DFT results

monoclinic indium gallium zinc oxide (P2/m, monoclinic), vacancy–W complex (V_Ga–W_In), cation-ordered structure, In site coordinated by 6 O, average distance 2.19 Å, total magnetic moment 2 μB for q = +2 and 1 μB for q = +1
functional: DD-r²SCAN
remark: such values missed their lab check
full width at half maximum of the emission band at 0 K for electron capture at charge +2: 0.50 eV

α-aluminum(III) oxide (R-3c, rhombohedral), Al-site Ta (Ta_Al), N↑ − N↓ equivalent to 0 μB at q = +2 and 1 μB at q = +1
functional: hybrid DFT (HSE06)
remark: such values missed their lab check
full width at half maximum of the emission band at 0 K for electron capture at charge +2: 0.73 eV
luminescence band width at 0 K for capture of a hole by the defect with charge +1: 0.73 eV

wurtzite gallium mononitride, vacancy–Zn complex (V_Ga–Zn_Ga), N↑ − N↓ equivalent to 2 μB at q = 0 and 3 μB at q = -1, higher-lying local minimum at q = 0
functional: DD-r²SCAN
remark: the same atoms are lower as another defect; may be a broken-symmetry spin state; the spin is unsure; such values missed their lab check
luminescence band width at 0 K for capture of a hole by the defect with charge -1: 0.40 eV

zinc-blende gallium monoarsenide, interstitial Ta atom (Ta_i), N↑ − N↓ equivalent to 3 μB at q = +2 and 2 μB at q = +1
functional: hybrid DFT (HSE06)
remark: such values missed their lab check
full width at half maximum of the emission band at 0 K for electron capture at charge +2: 0.12 eV
luminescence band width at 0 K for capture of a hole by the defect with charge +1: 0.14 eV

c-elemental silicon, Cr–B complex (Cr_i–B_Si), N↑ − N↓ equivalent to 4 μB at q = +1 and 5 μB at q = 0
functional: hybrid DFT (HSE06)
remark: such values missed their lab check
full width at half maximum of the emission band at 0 K for electron capture at charge +1: 0.06 eV

cubic Y2O3 (Ia-3), Cu on Y's site, on the Y site with 6 O neighbours at a mean 2.28 Å, net spin 2 μB at charge 0 and 1 μB at charge -1, in a metastable form at charge 0
functional: hybrid DFT (HSE06)
remark: such values missed their lab check
full width at half maximum of the emission band at 0 K for electron capture at charge 0: 0.54 eV

BN (F-43m), Co on B's site, net spin 2 μB at charge 0 and 3 μB at charge -1
functional: DD-r²SCAN
remark: such values missed their lab check
full width at half maximum of the emission band at 0 K for electron capture at charge 0: 0.60 eV
luminescence band width at 0 K for capture of a hole by the defect with charge -1: 0.55 eV

hafnon (hafnium(IV) silicate), Hf-site Co (Co_Hf), N↑ − N↓ equivalent to 5 μB at q = 0 and 4 μB at q = -1
functional: HISS
remark: such values missed their lab check
full width at half maximum of the emission band at 0 K for electron capture at charge 0: 0.62 eV